First-principles data

Q: What does r2SCAN+rVV10 give for CaHgGa2Cl8 (space group R-3, No. 148)?
A: The hole mass (in the ab plane) is 5.5 m_e.

Q: What does r2SCAN+rVV10 give for C26H32Cd2N6O12 (space group P-1, No. 2)?
A: The hole mass (at 11° from [101]) is 15 m_e and the hole mass (at 26° from the normal to the bc plane) is 29 m_e.

Q: What does r2SCAN+rVV10 give for Bi4CdSe7 (space group P-3m1, No. 164)?
A: The hole mass (in the ab plane) is 0.52 m_e and the hole mass (along c) is 0.56 m_e.

Task: estimate the r²SCAN result for RbSrZnF6 (space group Imma, No. 74).
Answer: hole mass (along a) 1.3 m_e, hole mass (along c) 9.6 m_e and hole mass (along b) 12 m_e